Calculations on a Ga atom (bonded to 5 O; 3.47 Å from the defect) at an O vacancy holding one H (charge +1; as H on metal; the missing O was bonded to 3 Ga; nearest metals Ga at 1.7 Å, Ga at 2.5 Å, Ga at 2.6 Å, Ga at 3.6 Å and Ga at 3.6 Å) in glassy Ga<sub>2</sub>O<sub>3</sub> with r²SCAN (remark: such values missed their lab check; a learned potential made the glass; includes a lasting rearrangement of the glass; the sign means little, as η is near 1) yield a quadrupole coupling C_Q of ⁷¹Ga of 9.9 MHz and a field-gradient asymmetry η of 0.90.
Calculations on the gas-phase dissociative ionization e⁻ + GaMe2(PH3) → GaMe2 + PH3⁺ + 2 e⁻ with CCSD(T)//ωB97X-D3(BJ) (remark: not checked against measurements) yield a thermochemical threshold energy at 0 K of 10.10 eV.
Calculations on polar orthorhombic (Pca21) Hf<sub>0.5</sub>Zr<sub>0.5</sub>O<sub>2</sub> with Pb on 9.38% of the cation sites and compensating vacancies on 4.69% of the O sites (zero stress, one Zr<sub>15</sub>Hf<sub>14</sub>Pb<sub>3</sub>O<sub>61</sub> SQS supercell, coherent switching, oxygen moving across the cation planes, Pbcm pathway) with LDA (remark: the same calculation in r2SCAN+rVV10 missed its lab check; real films switch at far lower fields) yield an intrinsic coercive field from the path's steepest slope (forward) of 14.3 MV/cm and an intrinsic coercive field from the path's steepest slope (backward) of 15.5 MV/cm.
With PBEsol ΔSCF on r2SCAN+rVV10 geometries, we obtain for a Si atom (in ClH2Si; bonded to 2 H and Cl, and to N of the surface) of reacted SiH2Cl2 (split into ClH2Si (on N and Si) and Cl (on Si)) on clean β-Si<sub>3</sub>N<sub>4</sub>(0001) surface (areal coverage of 0.67 per square nanometer) (remark: not checked against measurements; the surface is metastable, as it has a lower form; other products may be lower) a core-level Si 2p3/2 binding-energy shift (relative to Si bonded to 2 H and 2 Cl in gaseous SiH2Cl2) of -1.09 eV.
Calculations on V_O + N near the interface of a-HfO<sub>2</sub> on a-InGaZn<sub>4</sub>O<sub>7</sub> (distance from interface 1 into the amorphous HfO<sub>2</sub>: 1.0 Å) with r²SCAN (remark: one site in one model; the defect moves or rebonds away from this site; a lower structure may be missing; a nearby site is lower; a lower state of another sort isn't counted; includes a wider rearrangement of the stack; not checked against measurements) yield a binding energy (positive if bound) relative to a free N atom (Fermi level at the VBM of amorphous InGaZn4O7) of 2.09 eV.
Calculations on O substituting for N at the I2 intrinsic stacking fault on (0001) in GaN [P6<sub>3</sub>mc] (charge state +1) with HSE06 on r2SCAN geometries (remark: not checked against measurements) yield a segregation energy (on the site nearest the fault plane, negative if bound, from the side of the polar fault on which the guest's energy is lower) of 0.079 eV and a segregation energy (on the lowest site near the fault, negative if bound, from the side of the polar fault on which the guest's energy is lower) of -0.004 eV.
With transition-state theory on RPBE with PBEsol's prefactor, we obtain for an individual Pt atom on the (111) surface of Pd (remark: the same calculation in r2SCAN+rVV10 missed its lab check on barriers; the slab's magnetism may be an artefact; only a scale, as the barrier is under 3 kT) a rate per path of hopping in the easiest direction (400 °C) of 1.8e+11 s⁻¹.
Calculations on an O atom (bonded to Mo) of intact adsorbed MoO2Cl2 on hydroxylated wurtzite ZnO(0001), with 5.6 bridging OH per nm² (coverage 0.92 per nm²) with HSE06 ΔSCF on r2SCAN+rVV10 geometries (remark: its lab check passed, but had no case like this; the slab has an unscreened polarization field; partly dissociated, with a bond stretched by over 18%; the slab's own field lowers the top's lines by roughly 0.2 eV against the substrate's; a bond of the surface opens; less sure, as electrons probably drifted into a level that the hole pulls down) yield a core-level O 1s binding energy (from the vacuum level of the adsorbate-free surface, calibrated to one measured line) of 534.33 eV and a core-level O 1s binding-energy shift (relative to the substrate's own line) of 1.22 eV.
With PBEsol on r2SCAN+rVV10 geometries, we obtain for a T-phase (P42/nmc) Hf<sub>0.5</sub>Zr<sub>0.5</sub>O<sub>2</sub> (101) film with 6 layers of metal ions and vacuum on both sides (indexed on a 3.6 × 3.6 × 5.2 Å cell, Hf and Zr in alternate planes, bare, doped with 1 Ti for Hf per 45 Å² cell, dopants in the outermost cation layer) (remark: the same calculation in r2SCAN+rVV10 missed its lab check; the doped film is only metastable) a segregation energy from the film's middle (negative if favorable) of 0.023 eV per Ti.
With LAK on r2SCAN geometries, we obtain for a Zn atom (bonded to 4 O; 2.97 Å from the defect) at interstitial H (charge -1; as a hydroxyl; nearest metals Zn at 2.5 Å, Ga at 2.8 Å, In at 2.9 Å, Zn at 3.0 Å and Ga at 3.1 Å) in melt-quenched amorphous InGaZnO<sub>4</sub> (quench rate 270 K/ps) (remark: such values missed their lab check; a learned potential made the glass; metals trap two of the electrons, and in HSE06 such forms are almost never as stable as charge +1; includes a lasting rearrangement of the glass) a quadrupole coupling C_Q of ⁶⁷Zn of 22.3 MHz.
Calculations on the reaction Si-Si + H2O → Si-OH + H-Si of one molecule with one Si-Si bond in hydrogenated amorphous Si network (H<sub>12</sub>Si<sub>108</sub>) in which 10% of the atoms are H (mean value for 3 representative bonds) with PBE0-D3(BJ) on r2SCAN+rVV10 geometries (remark: barely checked against measurements; a learned potential made the glass; probably about 0.2 eV too low, to judge by coupled cluster on molecules; many such bonds gave no path; at some sites a higher saddle may lie on the way) yield an activation barrier (from the molecule's lowest state beside the bond) of 1.13 eV.
Calculations on polar orthorhombic (Pca21) ZrO<sub>2</sub> with Sc on 6.25% of the cation sites and compensating vacancies on 1.56% of the O sites ((111) film with ε<sub>xx</sub> = ε<sub>yy</sub> = +3% in the film plane, one Zr<sub>30</sub>Sc<sub>2</sub>O<sub>63</sub> SQS supercell, all polar units switched together via the tetragonal phase) with PBEsol (remark: not checked against measurements; the polar phase is strongly distorted; probably an upper bound; the tetragonal structure is distorted) yield a switching barrier of 17.1 meV per formula unit.
Calculations on gaseous Sn(allyl)Me3⁻ (doublet, anion of: (allyl)trimethyltin) with ωB97X-D3(BJ) (remark: the ion is at best metastable) yield a zero-point energy of 4.738 eV.
Calculations on P42/nmc tetragonal Hf<sub>0.5</sub>Zr<sub>0.5</sub>O<sub>2</sub> containing 6.25% titanium on the metal sites (epitaxially strained to the (111) plane of the polar phase at -3% biaxial strain, in its own lowest-energy orientation, single Hf<sub>15</sub>Zr<sub>15</sub>Ti<sub>2</sub>O<sub>64</sub> SQS) with LDA (remark: not checked against measurements; the tetragonal cell is distorted, and is tetragonal only on average) yield a calculated band gap (counting any defect levels) of 3.03 eV.
With a mean-field microkinetic model on RPBE//rev-vdW-DF2 (worse than guessing on published processes), we obtain for thermal ALD of Mo<sub>3</sub>Si on Si-terminated Mo<sub>3</sub>Si(110) using MoCl<sub>4</sub>, SiHCl<sub>3</sub> and H<sub>2</sub> in sequence (doses: 10 Pa for 2 s then 100 Pa for 10 s then 100 Pa for 10 s, with 5 s purges) (remark: this model missed its lab check; some by-products' volatility is assumed; no growth of Mo3Si; that may be false, as this functional puts deposition too far uphill) a net Mo growth per cycle (100 °C) of 0.068 atoms/nm² and a net Si growth per cycle (100 °C) of 0.023 atoms/nm².
Calculations on an interstitial O2 molecule in amorphous In-Zn oxide (In:Zn = 1:2) (at a site beside a void where it rests at charge 0 as a triplet O2 molecule, with O bonded to In at 2.62 Å, and O bonded to no metal) with DD-PBE0 (remark: a learned potential made the glass; not checked against measurements, and a related check on crystals missed; one site in one model) yield an effective correlation energy U of 0.29 eV.
With r2SCAN-D4//ωB97X-D3(BJ), we obtain for the NO⁻ + Co(CO)<sub>3</sub> fragmentation channel in DEA to gaseous Co(CO)<sub>3</sub>(NO) (remark: not checked against measurements) a thermochemical threshold energy at 0 K of 2.33 eV.
With PBEsol + transition-state theory with r2SCAN vibrations, we obtain for CaSi<sub>2</sub> [R-3m] (0.2 atomic percent excess calcium) (remark: the same calculation in r2SCAN missed its lab check on diffusion in compounds; a lower path may exist) a Arrhenius activation energy at 300 °C of the net-transport (not tracer) diffusivity of whole formula units (in the basal plane) of 2.44 eV, a log10 of the net-transport (not tracer) diffusivity of whole formula units in cm²/s at 100 °C (in the basal plane) of -35.0, a log10 of the net-transport (not tracer) diffusivity of whole formula units in cm²/s at 300 °C (in the basal plane) of -23.6 and a log10 of the net-transport (not tracer) diffusivity of whole formula units in cm²/s at 400 °C (in the basal plane) of -20.4.
With LAK on r2SCAN geometries, we obtain for an O atom (bonded to 2 In and 1 Ga at 1.84 to 2.14 Å) in amorphous indium gallium zinc oxide with an atomic ratio of In:Ga:Zn = 1:1:2 (no defects, quench #3) (remark: such values missed their lab check; a learned potential made the glass) a quadrupole coupling C_Q of ¹⁷O of 4.96 MHz.
Calculations on N_O in amorphous In-Ga-Zn-O (In:Ga:Zn = 2:3:1) (at an O site originally bonded to Ga at 1.86 Å, In at 2.05 Å, Ga at 2.23 Å) with DD-PBE0 (remark: a learned potential made the glass; not checked against measurements, and a related check on crystals missed; a single hole may be bound too weakly; one site in one model; may include the glass's own relaxation) yield a transition level below conduction band (+1/0) of 1.06 eV, a transition level below conduction band (0/-1) of 1.55 eV, a transition level above valence band (+1/0) of 2.70 eV and a transition level above valence band (0/-1) of 2.20 eV.
With PBEsol on r2SCAN+rVV10 geometries, we obtain for the perovskite phase of LaAlO<sub>3</sub> ((001) film at +1% biaxial strain, space group Imma, pseudocubic axes a ≤ b) (remark: not checked against measurements) a mean Born effective charge of La along a of 4.48 e, a mean Born effective charge of La along b of 4.48 e, a mean Born effective charge of La along c of 4.34 e, a mean Born effective charge of Al along a of 2.93 e, a mean Born effective charge of Al along b of 2.93 e and a mean Born effective charge of Al along c of 2.92 e.
With r2SCAN + SOC, we obtain for Y3Cu4Si4 [Immm] (r2SCAN structure, axes a < b < c) a ballistic conductance per area (across the (111) plane) of 0.292 ×10¹⁵ S/m².
With r2SCAN ΔSCF, we obtain for an Y atom occupying an Al lattice site in alpha-Al<sub>2</sub>O<sub>3</sub> (charge 0, atom: O with 4 Al at 1.87 to 2.05 Å, 3.1 Å from the defect) (remark: such values missed their lab check) a core-level O 1s binding-energy shift (relative to the perfect crystal) of 0.05 eV, an initial-state part of the O 1s shift (relative to the perfect crystal) of 0.20 eV and a final-state (screening) part of the O 1s shift (relative to the perfect crystal) of -0.15 eV.
With HSE06 ΔSCF on r2SCAN+rVV10 geometries, we obtain for an O atom (bonded to 2 Si of the surface; accepting an H bond from O) of reacted H2O2 (split into O (on Si) and H2O (with no bond to the surface)) on H-covered Si(100)-p(2×1) with all dimers doubly occupied (one H per dimer Si) (areal coverage of 0.85 per square nanometer) (remark: not checked against measurements; other products may be lower) a core-level O 1s binding-energy shift (relative to O bonded to H and O in gaseous H2O2) of -4.79 eV.
With r²SCAN, we obtain for N trapped at a vacancy in Ir [Fm-3m] (N next to 3 Ir) (remark: rough, from a coarse k-mesh) a relaxation volume of -0.1 Å³.
With r2SCAN+rVV10, we obtain for Pd on Pt's site beside a vacancy of Se in free-standing monolayer 1T-PtSe2 (remark: not checked against measurements) a formation energy when neutral (from fcc Pd, fcc Pt and solid Se) of 2.26 eV.
With PBE0-D3(BJ)//ωB97X-D3(BJ), we obtain for the reactant complex of the gas-phase reaction HfCp2Cl2 + C6H5OH → Hf(OC6H5)CpCl2 + CpH (singlet; second reactant: a molecular model of a phenolic hydroxyl; surface modeled: an oxidised carbon mask, or a resist) (remark: not checked against measurements) an enthalpy at 298 K relative to the separated reactants of -35.5 kJ/mol.
With ωB97M-V//ωB97X-D3(BJ), we obtain for gaseous PEt (name: ethylphosphorus) (remark: not checked against measurements) a vertical ionization energy of 8.71 eV, an adiabatic ionization energy of 7.97 eV, a vertical electron affinity of 0.70 eV, an adiabatic electron affinity of 0.77 eV and an anion vertical detachment energy of 0.77 eV.
Calculations on an O atom (bonded to 1 Ga and 2 Zn; 3.15 Å from the defect) at an O vacancy (charge 0; the missing O was bonded to 1 Ga and 2 Zn; nearest metals Zn at 1.4 Å, Ga at 1.5 Å, Zn at 2.2 Å, Ga at 3.2 Å and Ga at 3.5 Å) in amorphous Ga-Zn oxide (Ga:Zn = 1:2) with r²SCAN (remark: not checked against measurements; a learned potential made the glass; with the core hole its sign may differ) yield an initial-state O 1s binding-energy shift (relative to its element's mean in the defect-free film) of 0.00 eV and an initial-state O 1s binding-energy shift (relative to the same atom without the defect) of 0.09 eV.
With RPBE-D3//r2SCAN+rVV10, we obtain for SiCl4 adsorbed on hydroxylated rutile SnO2(110), with 4.7 terminal OH and 4.7 bridging OH per nm² (coverage 0.78 per nm², intact) (remark: not checked against measurements; depends on the slab's thickness) an adsorption energy (negative if bound) of -0.40 eV.
Calculations on a full inhibitor layer of 1,3-dimethylimidazol-2-ylidene (bound by IMe → C5H7N2* + ½ H2) on bare Cu(111) slab (3.4 molecules per nm² in a 1.48 nm² surface cell) with rev-vdW-DF2//r2SCAN+rVV10 (remark: r2SCAN+rVV10 missed its lab check on layers' densities and losses) yield a mean reaction energy per molecule of -0.72 eV and a reaction energy of putting back the most weakly held molecule of -0.32 eV.
With PBE0-D3(BJ)//ωB97X-D3(BJ), we obtain for the gas-phase dissociative electron attachment e⁻ + Mg(NH2)(NEtMe) → Mg(NEtMe) + NH2⁻ (remark: not checked against measurements) a thermochemical threshold energy at 0 K of 2.86 eV.